Computed values

Co_Pt in HfPtSi [Pnma, orthorhombic] (1 in 8) was studied in PBE, where its unit-cell parameter a equals 6.569 Å, its unit cell dimension b equals 3.888 Å, its lattice parameter c equals 7.527 Å, its average nearest-neighbor distance at the 4-coordinate dopant site equals 2.397 Å and its relative change in mean atomic volume equals -1.292 %.
Within r²SCAN, SnGe2SeTe2 [Cm, monoclinic] is found to have a unit-cell parameter a of 7.864 Å, a unit cell dimension b of 4.205 Å and a lattice parameter c of 10.31 Å.
A 2D sheet of TiCrCl6 was studied in PBEsol, where its unit-cell parameter a equals 6.097 Å, its mean nearest-neighbour distance equals 2.353 Å, its thickness between the outermost atoms equals 2.701 Å and its mean bond length at the Cl site for 2-fold coordination equals 2.366 Å.
Li2S [Immm] (under +3.6% of biaxial strain in the (110) plane) was studied in PBE, where its unit-cell parameter a equals 3.996 Å, its unit cell dimension b equals 4.177 Å and its lattice parameter c equals 5.907 Å.
Within PBE, In_Hf in HfSiO4 [I41/amd, tetragonal] (1 in 6) is found to have a unit-cell parameter a of 6.647 Å, a lattice parameter c of 6.033 Å, an average nearest-neighbor distance at the 8-coordinate dopant site of 2.281 Å and a relative change in mean atomic volume of 1.253 %.
Si substituting for In in InAlO3 [R32] (1 in 8) was studied in PBEsol, where its unit-cell parameter a equals 5.138 Å, its lattice parameter c equals 13.66 Å, its average nearest-neighbor distance at the 6-coordinate dopant site equals 1.836 Å and its relative change in mean atomic volume equals -1.670 %.
Within r²SCAN, LiCoAs [P4/nmm, tetragonal] is found to have a unit-cell parameter a of 3.708 Å, a lattice parameter c of 6.110 Å, a volumetric mass density of 5.566 g cm⁻³, a mean nearest-neighbour distance of 2.445 Å and a min. internuclear distance of 2.323 Å.
Au_Pt in PtHgIn [P42/mmc, tetragonal] (12.5% Au) was studied in PBEsol, where its unit-cell parameter a equals 4.499 Å, its lattice parameter c equals 6.485 Å, its average nearest-neighbor distance at the 8-coordinate dopant site equals 2.831 Å and its relative change in mean atomic volume equals 0.822 %.